Computed values

According to r2SCAN, an O atom (bonded to 1 In, 1 Ga and 1 Zn; 3.22 Å from the defect) at interstitial H (charge +1; as a hydroxyl; nearest metals In at 2.6 Å, In at 2.6 Å, In at 2.8 Å, Ga at 3.3 Å and In at 3.3 Å) in amorphous InGaZnO4 (remark: not checked against measurements; a learned potential made the glass; without the cell's charged background, about 0.2 eV higher per unit of positive charge; with the core hole its sign may differ) has an O 1s XPS binding energy shift (initial-state approximation) referenced to the mean of all O sites in the defect-free film of 0.17 eV and a change in the atom's initial-state O 1s binding energy on introducing the defect of 0.17 eV.